- BaLaCoO4 [P2_12_12_1, #19]: HSE06 calculated smallest valence-to-conduction band separation at the same k-point 3.19 eV
- K2CaThO4 [P2/m]: HSE06 calculated smallest valence-to-conduction band separation at the same k-point 5.07 eV, calculated Eg (with SOC) 4.81 eV, calculated smallest same-k valence-to-conduction gap with SOC 4.97 eV
- CsCuSeBr6 [C2, #5]: HSE06 calculated smallest valence-to-conduction band separation at the same k-point 1.86 eV, calculated Eg (with SOC) 1.77 eV
- SiH2Br2 [Fdd2, #43]: HSE06 calculated smallest valence-to-conduction band separation at the same k-point 5.89 eV, calculated Eg (with SOC) 5.78 eV